With N12, we obtain for Sc substituting for Lu in LuPt2Si2 [P4/nmm] (1 in 8) an electronic DOS in a window of about ±0.4 eV centered on the Fermi energy of 0.448 states/eV per atom.
With LDA, we obtain for a neutral La vacancy in MgLa2Ni3Sb4 [P-4m2] (30-atom cell) an electronic DOS in a window of about ±0.4 eV centered on the Fermi energy of 0.443 states/eV per atom.